{"formula": "bare Cu(100) slab", "case": "Si atom (bonded to 3 C and Cl) of intact adsorbed SiMe3Cl, θ = 0.99 nm⁻²", "xc": "r²SCAN on r²SCAN+rVV10 geometries", "remark": "the hole is probably overscreened in this small cell", "Bader charge of Si (with the core hole, counting its charge) [e]": 1.78, "adsorbate's gain of Bader electrons with the core hole (which overstates the charge transfer)": 0.49}